Formula & System & Method & Remark & Bader charge on the attacked In atom [e] & q_Bader(leaving O) [e] \\
\hline
In₂O₃ in the amorphous state & reaction In-O + H2S → In-SH + H-O of one molecule with one In-O bond, prior to adsorption, one representative bond of length 2.15 Å between the In to be attacked (bound to 6 O) and the leaving O (bound to 3 In, at 90° and 119° to the bond) & r2SCAN+rVV10 & a learned potential made the glass & 1.94 & -1.27 \\